First-principles data

alpha-quartz GeO2 (space group P3_121), Ga_i migration, path: the lowest for long-range travel along one line, charge +3 / PBEsol (remark: not checked against measurements) / migration barrier: 0.35 eV